| Crystal | Space group | Case | Functional | Remark | Result | measured |
|---|---|---|---|---|---|---|
| trigonal BeCdHgSe$_3$ | P3m1 | - | PET-OMat-S (machine-learned potential) | - | shear modulus (Hill average) 16.26 GPa; Young's modulus (Hill average) 43.92 GPa; elastic constant C11 65.01 GPa; elastic constant C12 34.92 GPa; elastic constant C13 36.10 GPa; elastic constant C33 106.0 GPa | - |
| GeZrN2 | R-3m | - | PBE | - | shear modulus (Hill average) 94.12 GPa; Young's modulus (Hill average) 234.4 GPa; elastic constant C11 299.7 GPa; elastic constant C12 78.12 GPa; elastic constant C13 76.89 GPa; elastic constant C33 316.6 GPa | - |
| cubic PbHfO3 | Pm-3m | - | PBE | - | shear modulus (Hill average) 85.94 GPa; Young's modulus (Hill average) 219.8 GPa; elastic constant C11 323.7 GPa; elastic constant C12 86.37 GPa; elastic constant C44 69.09 GPa | - |
| tetragonal AuCl | P4$_2$/ncm | - | r²SCAN+D3(BJ) | - | shear modulus (Hill average) 6.58 GPa; Young's modulus (Hill average) 17.84 GPa; elastic constant C11 27.15 GPa; elastic constant C12 22.32 GPa; elastic constant C13 16.18 GPa | - |
| hexagonal ordered Hf$_{0.5}$Ti$_{0.5}$N | P-6m2 | - | PET-MAD-S 1.6 (machine-learned potential) | - | shear modulus (Hill average) 188.9 GPa; Young's modulus (Hill average) 446.8 GPa; elastic constant C11 511.7 GPa; elastic constant C12 104.0 GPa; elastic constant C13 76.31 GPa; elastic constant C33 574.5 GPa | - |
| Tl2Te5 | I4/m | - | PBEsol | doubtful | shear modulus (Hill average) 10.22 GPa; Young's modulus (Hill average) 25.93 GPa; elastic constant C11 37.86 GPa; elastic constant C12 5.40 GPa; elastic constant C13 9.77 GPa; elastic constant C33 44.16 GPa | - |
| orthorhombic Fe$_3$Co$_4$Pt | Cmmm | - | MACE-MPA-0 (machine-learned potential) | - | shear modulus (Hill average) 69.44 GPa; Young's modulus (Hill average) 187.1 GPa; Poisson's ratio (Hill average) 0.347; longitudinal speed of sound in a polycrystal 5.403 km/s; transverse speed of sound in a polycrystal 2.613 km/s; elastic Debye temperature 379.7 K | - |
| TiN | Fm-3m | at 9 GPa | GFN1-xTB (tight binding) | - | shear modulus (Hill average) 112.2 GPa; Young's modulus (Hill average) 295.6 GPa; elastic constant C11 425.4 GPa; elastic constant C12 189.9 GPa; elastic constant C44 108.7 GPa; Poisson's ratio (Hill average) 0.317 | TiN (Fm-3m) at ambient pressure: shear modulus = 173 GPa (Brillouin scattering), Young's modulus = 440 GPa, Poisson's ratio = 0.25; TiN (cubic, Fm-3m) at ambient pressure: C11 = 631 GPa, C12 = 165 GPa, C44 = 163 GPa |
| trigonal Al$_2$NP | P3m1 | - | PBE | - | shear modulus (Hill average) 55.39 GPa; Young's modulus (Hill average) 142.5 GPa; elastic constant C11 176.7 GPa; elastic constant C12 77.63 GPa; elastic constant C13 63.67 GPa; elastic constant C33 241.5 GPa | - |
| trigonal ordered ZrS$_{0.5}$Se$_{1.5}$ | P-3m1 | - | PBE+D3(BJ) | - | shear modulus (Hill average) 16.56 GPa; Young's modulus (Hill average) 43.80 GPa; elastic constant C11 118.0 GPa; elastic constant C12 48.35 GPa; elastic constant C13 15.05 GPa; elastic constant C33 41.38 GPa | - |
| Sr2InSbN4 | C2/m | - | PET-MAD-S 1.6+D3(BJ) (machine-learned potential) | - | shear modulus (Hill average) 77.72 GPa; Young's modulus (Hill average) 196.3 GPa | - |
| trigonal MoTa$_2$ | P-3m1 | - | PET-OMat-S (machine-learned potential) | - | shear modulus (Hill average) 60.16 GPa; Young's modulus (Hill average) 164.6 GPa; elastic constant C11 290.3 GPa; elastic constant C12 179.0 GPa; elastic constant C13 169.2 GPa; elastic constant C33 261.3 GPa | - |